Calculations on a rearranged configuration of clean monoclinic HfO₂(001) after F-for-O substitution (2.8 O nm⁻², 2 F per O) (1.05 nm² cell) with r2SCAN+rVV10 (remark: from a provisional projection) yield a baseline mean ICOHP per surviving Hf–O back bond, prior to modification, surface Hf that goes on to bond 2 added F of -5.08 eV and an average Hf-O back-bond ICOHP after surface modification (unbroken bonds, surface Hf with 2 added F) of -5.18 eV. With optB88-vdW//rev-vdW-DF2, we obtain for the reaction RuH(PF₃)* → Ru(PF₃)* + H* on Ru/Si-terminated CsCl-type RuSi(110) (remark: the same calculation in rev-vdW-DF2 missed its lab check) a transition-state energy relative to the adsorbed reactant of 0.59 eV. With DFT (PBEsol), we obtain for Sr-doped tetragonal (P42/nmc) ZrO₂ with Sr on 3.12% of cation sites and compensating vacancies on 1.56% of O sites (clamped to the polar phase's (001) plane at -3% biaxial strain, in its own lowest orientation, one quasi-random Zr31SrO63 cell) (remark: not checked against measurements) a theoretical Eg (counting any defect levels) of 3.8 eV. With detailed balance with unit sticking on RPBE//rev-vdW-DF2, we obtain for chd adsorbed on Mo/N-terminated β-Mo2N(001) (chd: 1,3-cyclohexadiene) (remark: the same calculation in rev-vdW-DF2 missed its lab check on binding energies) a common logarithm of the desorption rate coefficient k_des in s⁻¹ at 200 °C of 7.3, a common logarithm of the desorption rate coefficient k_des in s⁻¹ at 300 °C of 9.2 and a common logarithm of the desorption rate coefficient k_des in s⁻¹ at 400 °C of 10.6. Calculations on an In atom (bonded to 5 O; 3.51 Å from the defect) at interstitial H (charge -1; as H on metal; nearest metals Ga at 1.6 Å, Zn at 1.7 Å, In at 2.9 Å, Zn at 3.0 Å and Zn at 3.5 Å) in amorphous form of InGaZnO₄ with LAK on r2SCAN geometries (remark: such values missed their lab check, which had only other elements; a learned potential made the glass; usually not the lowest form at this charge; includes a lasting rearrangement of the glass) yield a ¹¹⁵In quadrupolar coupling constant C_Q of 318 MHz. Calculations on the Si adatom on Ni-terminated δ-Ni2Si(100) (ideal cut, lowest-energy termination) with DFT (PBEsol) (remark: the same calculation in r2SCAN missed its lab check on pure metals' adatoms) yield a diffusion barrier Em along [010] of 0.93 eV, an activation energy for diffusion along [010] (formation + migration), stoichiometric crystal at 300 °C of 1.48 eV, a migration barrier across [010] of 0.78 eV and an effective diffusion barrier across [010], formation energy plus migration barrier, stoichiometric crystal at 300 °C of 1.34 eV. Calculations on wz-AlN:Mg,Si with 8.33% Mg and 8.33% Si as percentages of all cation sites ((0001) film at +3% biaxial strain, one quasi-random Al40Mg4Si4N48 cell) with r2SCAN+rVV10 (remark: not checked against measurements) yield a vL along c at constant D of 10.21 km/s. With transition-state theory on rev-vdW-DF2//r2SCAN+rVV10, we obtain for the reaction O-H* + HfCp(OMe)3 → O-Hf(C5H5)(OMe)2* + MeOH (HfCp(OMe)3 = (cyclopentadienyl)trimethoxohafnium) on amorphous SiO₂ with 4.1 OH per 100 Å² of surface (1.45 nm² cell, gas at 10 Pa) (remark: this method missed its lab check on sticking probabilities; one patch of a glass that a learned potential made; the slab has a lower form) a log10 of the net turnover frequency in s⁻¹ at 150 °C, neglecting competing reactions of 4.1, a log10 of the net turnover frequency in s⁻¹ at 250 °C, neglecting competing reactions of 3.8, a log10 of the net turnover frequency in s⁻¹ at 350 °C, neglecting competing reactions of 2.5 and a log10 of the net turnover frequency in s⁻¹ at 450 °C, neglecting competing reactions of 1.4.